With rev-vdW-DF2//r²SCAN+rVV10, we obtain for MoOCl4/m-HfO2(-111) (clean surface) (associative (non-dissociative) adsorption at 0.76 nm⁻²) (remark: not checked against measurements) an adsorption energy (negative if bound) of -2.63 eV. Calculations on one impact of a neutral 25 eV Ar atom on α-cristobalite SiO2(101) surface carrying 4.9 OCH3 per nm² (θ = 0°, aim point 0.1 Å from the topmost Si atom, impact parameters 1.24 Å to H at 1.9 Å above the top and 1.33 Å to C at 0.8 Å above the top, T = 0 K) with r²SCAN molecular dynamics (remark: not checked against measurements; the total energy wasn't well conserved; one trajectory, not a mean) yield a kinetic energy of the reflected Ar of 1.93 eV and a share of its energy that the reflected Ar keeps of 7.7 %.